Simulation summary

| formula | symmetry | method | mean free path of conduction electrons at 300 K with the r2SCAN meta-GGA [nm] |
|---|---|---|---|
| ScZrNb<sub>4</sub>Cu<sub>3</sub> | P4/nmm, #129 | phonons alone in r²SCAN, at 300 K | 2.2 |
| Ti<sub>5</sub>Al<sub>2</sub>C<sub>3</sub> MAX phase | - | phonons alone in r²SCAN, at 300 K | 12.2 |
| AuCu3-type LuGa<sub>3</sub> | - | phonons alone in r²SCAN, at 300 K | 8.2 |
| Sc<sub>4</sub>Mg<sub>9</sub>N<sub>3</sub> | R-3m, #166 | phonons alone in r²SCAN, at 300 K | 14.6 |
| Ti<sub>2</sub>MoC<sub>2</sub>N | P6<sub>3</sub>/mmc, #194 | phonons alone in r²SCAN, at 300 K | 1.7 |
| VCr<sub>2</sub>Si<sub>6</sub> | I4/mmm, #139 | phonons alone in r²SCAN, at 300 K | 8.5 |
| CaPt<sub>3</sub>Si | P4mm, #99 | phonons alone in r²SCAN, at 300 K | 30.3 |
| NiRh3Be16Al4 | P-43m | phonons alone in r²SCAN, at 300 K | 7.3 |
| MgZr<sub>3</sub>N<sub>4</sub> | Pm-3m, #221 | phonons alone in r²SCAN, at 300 K | 8.1 |
| Zr<sub>4</sub>CN<sub>3</sub> | P6<sub>3</sub>/mmc, #194 | phonons alone in r²SCAN, at 300 K | 6.1 |
| SmNiB4 | I4/mmm | phonons alone in r²SCAN, at 300 K | 7.3 |
| DyMg<sub>2</sub>Rh<sub>3</sub> | P4/mmm, #123 | phonons alone in r²SCAN, at 300 K | 22.1 |
| KSrAg<sub>2</sub>Sb<sub>2</sub> | P-3m1, #164 | phonons alone in r²SCAN, at 300 K | 19.8 |
| Li<sub>2</sub>Zr<sub>2</sub>N<sub>3</sub> | R-3m, #166 | phonons alone in r²SCAN, at 300 K | 1.3 |
| Ni<sub>3</sub>PdZn<sub>4</sub> | I4/mmm, #139 | phonons alone in r²SCAN, at 300 K | 26.8 |
| TiV<sub>3</sub>B<sub>4</sub> | Pmm2, #25 | phonons alone in r²SCAN, at 300 K | 11.5 |
| ScIn<sub>2</sub>S<sub>4</sub> | Imma, #74 | phonons alone in r²SCAN, at 300 K | 1.9 |
| Y<sub>2</sub>Zn<sub>17</sub> | R-3m, #166 | phonons alone in r²SCAN, at 300 K | 12.4 |
| Hf<sub>3</sub>TlC<sub>2</sub> | P6<sub>3</sub>/mmc, #194 | phonons alone in r²SCAN, at 300 K | 13.0 |
| Ti<sub>2</sub>TaC<sub>3</sub> | P-3m1, #164 | phonons alone in r²SCAN, at 300 K | 7.6 |
| Ca3Rh | C2/m | phonons alone in r²SCAN, at 300 K | 12.8 |
| SrC<sub>6</sub>F | P-6m2, #187 | phonons alone in r²SCAN, at 300 K | 23.2 |
| L21 DyCu2In | - | phonons alone in r²SCAN, at 300 K | 9.6 |
| half-Heusler LiAuSb | - | phonons alone in r²SCAN, at 300 K | 2.8 |
| MgCuGe | F-43m, #216 | phonons alone in r²SCAN, at 300 K | 13.2 |
| Li<sub>6</sub>SnGe | P4/mmm, #123 | phonons alone in r²SCAN, at 300 K | 8.4 |
| HoNiP | P6<sub>3</sub>/mmc, #194 | phonons alone in r²SCAN, at 300 K | 6.5 |
| DyAuAl | Pnma | phonons alone in r²SCAN, at 300 K | 5.2 |
| HfBeBC | P-3m1, #164 | phonons alone in r²SCAN, at 300 K | 8.1 |
| Ti2Be2C3 | P63/mmc | phonons alone in r²SCAN, at 300 K | 9.5 |
| Mg<sub>2</sub>HfB<sub>6</sub> | P6/mmm, #191 | phonons alone in r²SCAN, at 300 K | 14.2 |
| ScHf<sub>2</sub>N<sub>3</sub> | Immm, #71 | phonons alone in r²SCAN, at 300 K | 8.0 |